| Formula | Space group | System | Theory | Remark | E_form [eV] |
|---|---|---|---|---|---|
| θ-CuGa2 | - | neutral Ga vacancy (V_Ga), Ga-rich case, periodic cell with 24 atoms | r2SCAN meta-GGA | doubtful: it includes the strain energy of another functional's geometry | 1.12 |
| L12 Ni3Pd | Pm-3m | neutral O interstitial, 32-atom cell, Pd-rich | DFT (PBE) | - | -0.30 |
| GeSi2 | Imm2 | neutral Ge-on-Si antisite defect (Ge_Si) (next to 4 Si), Si-rich case, periodic cell with 30 atoms | DFT (PBEsol) | - | 0.00 |
| niobium gallium carbide (Nb2GaC) | P6_3/mmc | neutral H at an interstitial site (H_i), 32 atoms per supercell, pure elements as reference | DFT (PBE) | doubtful: it includes the strain energy of another functional's geometry | 0.46 |
| LaNi2P2 | I4/mmm | neutral Ni vacancy (V_Ni), 25 atoms per supercell, pure elements as reference | MACE-MPA-0 (machine-learned potential) | - | 0.82 |
| Mg2CdZnO4 | P4/mmm | neutral O vacancy (V_O) (next to 2 Cd and 4 Mg), 32 atoms per supercell, pure elements as reference | DFT (PBE) | - | 3.75 |
| vacancy-ordered double perovskite cesium hexachlorostannate | Fm-3m | neutral H at an interstitial site (H_i), 36 atoms per supercell, pure elements as reference | AM05 | doubtful: it includes the strain energy of another functional's geometry | 0.92 |
| In2SbAs | P-4m2 | neutral As vacancy (V_As), 32 atoms per supercell, pure elements as reference | DFT (PBEsol) | doubtful | 2.21 |
| Ge2SbAsTe5 | P3m1 | neutral Sb-on-As antisite, 36-atom cell, from the pure elements | rev-vdW-DF2 | - | -0.26 |
| WTiO4 | P-42_1m | neutral Ti-on-W antisite defect (Ti_W), 24 atoms per supercell, pure elements as reference | DFT (PBEsol) | - | -3.66 |
| gallium antimonide (GaSb) | - | neutral native Ga interstitial (Ga_i), Sb-rich case, periodic cell with 32 atoms | DFT (PBE) | doubtful | 1.45 |
| SnPt3SSe7 | Pm | neutral Pt vacancy (V_Pt) (next to 2 S and 4 Se), 24 atoms per supercell, pure elements as reference | DFT (PBEsol) | doubtful: it includes the strain energy of another functional's geometry | 3.06 |
| Nb2CuAl | Pmmm | neutral Nb-on-Cu antisite defect (Nb_Cu), 32 atoms per supercell, pure elements as reference | AM05 | doubtful: it includes the strain energy of another functional's geometry | 0.29 |
| TaWMo2N4 | P3m1 | neutral C interstitial, 32-atom cell, from the pure elements | DFT (PBEsol) | - | 4.32 |
| C49 hafnium disilicide | - | neutral Si vacancy (V_Si) (next to 4 Hf and 4 Si), Si-rich case, periodic cell with 30 atoms | DFT (PBEsol) | - | 1.75 |
| Sc2Ni2SnTe | R3m | neutral Sc vacancy (V_Sc) (site 1 of 2), 24 atoms per supercell, pure elements as reference | DFT (PBEsol) | - | 3.29 |